Simulation summary

DFT-r2SCAN run on Si (silicon), Fe(i) (remark: may be far off, from a poor partition) finished: Q_Bader(Fe), q = +1 = 0.39 e, Q_Bader(Fe), q = 0 = 0.22 e
DFT-r2SCAN run on β-gallium oxide, Fe(Ga), 4i Wyckoff site, 6 O neighbours, mean distance 2.00 Å (remark: this charge state isn't settled) finished: Q_Bader(Fe), q = +1 = 1.85 e